Calculations on Ag3CuRu2 in Amm2 (-0.75% biaxial strain in the (001) plane) with DFT (r2SCAN) yield a net spin moment of 0.66 Bohr magnetons per atom.
With HSE06+D3(BJ), we obtain for W₃VSe₈ in P6̄m2 ((101̄0) in-plane biaxial strain of +0.8%) a net spin moment of 0.08 Bohr magnetons per atom.
With SOGGA11, we obtain for A-type diplutonium trioxide (+3.6% axial strain along [112̄0] at fixed cross-section) a net spin moment of 2.00 Bohr magnetons per atom.
With BEEF-vdW, we obtain for CrCoPt₆ in P4mm ((001) in-plane biaxial strain of +2%) a net spin moment of 0.00 Bohr magnetons per atom.
Calculations on LuVAsO in Pmma with r2SCAN+D3(BJ) yield a net spin moment of 0.00 Bohr magnetons per atom.
Calculations on Hf₄CrC₂Te in P6̄m2 (at the lattice parameters of Hf₄AlC₂Te) with DFT (r2SCAN) yield a net spin moment of 0.37 Bohr magnetons per atom.
With DFT (r2SCAN), we obtain for MnNi₂As in P4/mmm ((001) in-plane biaxial strain of -0.8%) a net spin moment of 0.08 Bohr magnetons per atom.
With LDA (VWN), we obtain for Ru₃Ge in Fm3̄m a net spin moment of 0.27 Bohr magnetons per atom.
With r2SCAN+rVV10, we obtain for hexagonal Laves phase Mn₂Co₃Ge in P6₃/mmc ((112̄0) in-plane biaxial strain of -0.5%) a net spin moment of 2.14 Bohr magnetons per atom.
Calculations on MoTlOCl4 in C2 (+3% uniaxial strain along [001]) with DFT (r2SCAN) yield a net spin moment of 0.14 Bohr magnetons per atom.
Calculations on Ni₂Pd₈Ga in C2/m (ferromagnetic (110) planes stacked antiferromagnetically) with DFT (PBEsol) yield a net spin moment of 0.00 Bohr magnetons per atom.
Calculations on SrCu₃O₄ in P4/mmm with DFT (PBEsol) (remark: doubtful) yield a net spin moment of 0.08 Bohr magnetons per atom.
With TPSS, we obtain for VW₃S₄Te₄ in P3m1 a net spin moment of 0.07 Bohr magnetons per atom.
With vdW-DF2, we obtain for CoNi₂ in C2/m (uniaxial [010] strain of -2%) a net spin moment of 0.92 Bohr magnetons per atom.
With DFT (PBEsol), we obtain for NiPd₄In in Cmmm (external pressure of 6 GPa) a net spin moment of 0.10 Bohr magnetons per atom.
With DFT (PBEsol), we obtain for RaCr2Bi2 in I4/mmm (at 2 GPa) a net spin moment of 0.00 Bohr magnetons per atom.